Simulation summary

We ran r2SCAN-D4//ωB97X-D3(BJ) on gaseous Cr(C6H6)(CO)2⁺ (quartet, cation of: (benzene)dicarbonylchromium) and found that its electronic energy of the S = 5/2 state relative to the S = 3/2 state is 0.62 eV.